Simulation summary

With r2SCAN, we obtain for the Σ13 (320)[001] symmetric tilt grain boundary in fcc Cu (uniaxial strain along the GB normal at 0 K with no lateral strain, 50-site bicrystal supercell, shortest dimension 3.6 Å, 13 Å between GBs, E_cut = 450 eV, zero strain at the clean bicrystal length, positive in tension) an axial stress at an applied strain of 0% of -1.1 GPa, an axial stress at an applied strain of 3% of 4.6 GPa, an axial stress at an applied strain of 6% of 9.1 GPa, an axial stress at an applied strain of 9% of 12.8 GPa, an axial stress at an applied strain of 12% of 15.6 GPa and an axial stress at an applied strain of 12.75% of 15.4 GPa.